Computed values

orthorhombic BeHg3Te2S2 in No. 38 by GGA-PBEsol => frequency of the highest optical mode at Γ in the computed cell 436.8 cm^-1
HgZn4Se3STe in Pm by PET-OMat-S+D3(BJ) (machine-learned potential) => frequency of the highest optical mode at Γ in the computed cell 299.0 cm^-1, excess enthalpy over a mechanical mixture of R3m HgZn4Se4Te and R3m HgZn4S4Te 6.756 meV per atom
rhombohedral ordered Mg0.5Zn0.125Hg0.375F in No. 166 by GGA-PBEsol => frequency of the highest optical mode at Γ in the computed cell 507.8 cm^-1
trigonal In4GaB3Sb8 in No. 156 by PET-OMAD-S (machine-learned potential) => frequency of the highest optical mode at Γ in the computed cell 507.1 cm^-1, excess enthalpy over a mechanical mixture of P3m1 InBSb2 and P3m1 InGaSb2 7.595 meV per atom